Simulation summary

## gaseous tetraisopropoxotitanium (Ti(OiPr)4), Ti atom (bonded to 4 O), isolated molecule
r²SCAN ΔSCF on r²SCAN+rVV10 geometries results
remark: less sure for a transition metal in a compound
core-level Ti 2p3/2 binding-energy shift (relative to Ti bonded to 4 Cl in gaseous TiCl4): -2.66 eV
initial-state part of the Ti 2p3/2 shift (relative to Ti bonded to 4 Cl in gaseous TiCl4): -2.70 eV
final-state (screening) part of the Ti 2p3/2 shift (relative to Ti bonded to 4 Cl in gaseous TiCl4): 0.04 eV

## gas-phase reaction NH3 + SiF(OSiH3)3 → HF + Si(NH2)(OSiH3)3, second reactant: a molecular model of a fluoride; surface modeled: silica
r²SCAN-D4//ωB97X-D3(BJ) results
remark: not checked against measurements
reaction enthalpy at 298 K: 86.1 kJ/mol

## a-In-Ga-O (cation ratio In:Ga = 2:1), O atom (bonded to 1 In and 2 Ga; 2.93 Å from the defect) at an O vacancy holding one H (charge +1; as H on metal; the missing O was bonded to 1 In and 2 Ga; nearest metals Ga at 2.1 Å, Ga at 2.5 Å, In at 3.1 Å, Ga at 3.2 Å and Ga at 3.6 Å)
LAK on r²SCAN geometries results
remark: such values missed their lab check; a learned potential made the glass
quadrupole coupling C_Q of ¹⁷O: 6.51 MHz

## isolated N atom on a single MoS$_{2}$ layer
HSE06+D3(BJ)//r²SCAN+rVV10 results
remark: not checked against measurements; the adatom is metastable, as it's lower once it enters or rearranges the surface
adsorption energy from the free atom (negative if bound): -1.051 eV

## diamond cubic Si (Fd-3m), Al on Si's site next to In on Si's site, charge -1, spin 1/2, about C3v symmetry, nucleus: Si with 4 Si at 2.34 to 2.36 Å, 6.17 Å from the atom with the most spin, mean of 3 alike
r²SCAN on HSE06 geometries results
net spin on the atom (in its Voronoi cell): 0.026 electrons

## gaseous GeI4, name: germanium tetraiodide
PBE0-D3(BJ)//ωB97X-D3(BJ) results
remark: not checked against measurements; probably a little low, as the bonds to iodine come out too short
vertical electron affinity: 1.88 eV
anion vertical detachment energy: 2.99 eV

## an extra La atom in amorphous AlN, charge +2, Fermi level at mid-gap, mean over cells' lowest sites
r²SCAN+rVV10 on r²SCAN geometries results
remark: not checked against measurements; a learned potential made the glass; charge or spin leaves the guest in some cells; an electronic state is unsure; the glass settled further in some cells
solution energy (against bulk La): -0.21 eV
solution energy (against a free La atom): -4.42 eV

## polar orthorhombic (Pca21) ZrO$_{2}$ with Gd on 6.25% of the cation sites and compensating vacancies on 1.56% of the O sites, (001) film at +1% biaxial strain, one quasi-random Zr30Gd2O63 cell, uniform polarization reversal with the polar and spacer layers swapping roles
r²SCAN+rVV10 results
remark: 4f levels left out
volume per cation site (at the transition state): 34.86 Å³
computed band gap (at the transition state): 4.31 eV

## free-standing (101) slab of tetragonal (P42/nmc) HfO$_{2}$ with 2 cation layers, indexed on a 3.6 × 3.6 × 5.2 Å cell, with 4 H2O taken up on each face per 45 Å² cell
HSE06 on r²SCAN+rVV10 geometries results
remark: not checked against measurements; it may have no barrier to the lower form; only metastable
energy relative to the bulk monoclinic (P21/c) phase and free H2O at 0 K: 3.1 meV per cation

## an isolated pair of neutral Ne and Sr atoms, lowest electronic state found, relative to the separate atoms
scalar-relativistic LDA results
remark: not checked against measurements
interaction energy (0.2 Å apart): 7304.6 eV
interaction energy (0.25 Å apart): 4598.7 eV
interaction energy (0.3 Å apart): 3014.0 eV
interaction energy (0.35 Å apart): 2052.0 eV
interaction energy (0.4 Å apart): 1450.2 eV
interaction energy (0.45 Å apart): 1060.6 eV

## Si(110), with one H on each top Si atom versus amorphous SiO2 with 4.1 OH per nm², initial uptake of B2H6 with no inhibitor, precursor at 10 Pa
transition-state theory on rev-vdW-DF2//r²SCAN+rVV10 (no better than guessing on published processes) results
remark: this method missed its lab check on sticking probabilities; first steps on ideal surfaces, not a film's selectivity; one patch of a glass that a learned potential made; the slab has a lower form; this approach missed its lab check on selectivity; uptake on H-terminated Si(110) may be too low
log10 of the uptake rate on H-terminated Si(110) over that on SiO2 (400 °C): -5.8
log10 of the uptake rate on H-terminated Si(110) over that on SiO2 (500 °C): -4.9
log10 of the uptake rate on H-terminated Si(110) over that on SiO2 (600 °C): -4.2

## H-covered 2×2 InP(001) surface, reaction Zn(C2H5)2(g) + H* → ZnC2H5* + C2H6(g) (exchange with a surface group; the molecule's C atom bonds to the surface group's H atom, and the rest of the molecule stays on the surface) at a surface P atom, one H on each dimer, 1.39 nm² cell
HSE06-D3(BJ)//r²SCAN+rVV10 results
remark: not checked against measurements
adsorption energy before reaction (negative if bound): -0.89 eV
reaction energy (from the separated reactants to the separated products): -1.46 eV
reaction energy (from the separated reactants to the adsorbed products, before desorption): -1.78 eV
desorption energy of the gaseous product: 0.33 eV